bixbyite indium sesquioxide in No. 206, Al_In–N_O pair, charge 0, spin 1/2, on the In site with 6 O at a mean 2.18 Å, about C1 symmetry, nucleus: In with 1 N at 2.16 Å and 5 O at 2.16 to 2.24 Å, 2.16 Å from the atom with the most spin | r2SCAN on HSE06 geometries (remark: the isotropic part lacks core polarization) | A_iso(¹¹⁵In): -207 MHz | axial hyperfine parameter b for indium-115 (with A∥ = a + 2b): -1.74 MHz
zinc blende indium(III) phosphide, O_P–H_i pair, charge +1, spin 1/2, about C3v symmetry, nucleus: In with 1 H at 2.42 Å and 3 P at 2.54 Å, 2.42 Å from the atom with the most spin | PBEsol on HSE06 geometries (remark: this charge is never the stable one; the isotropic part lacks core polarization) | A_iso(¹¹⁵In): 871 MHz | axial hyperfine parameter b for indium-115 (with A∥ = a + 2b): 107 MHz